{"compound": "P substituting for Si at the (211) twin boundary in C11b MoSi2", "system": "substituting on the most compressed Si site, one solute atom per 0.85 nm²", "method": "DFT (r2SCAN)", "remark": "not checked against measurements", "segregation energy E_seg (zero: solute substituting in bulk MoSi₂, negative: bound) [eV]": -0.29}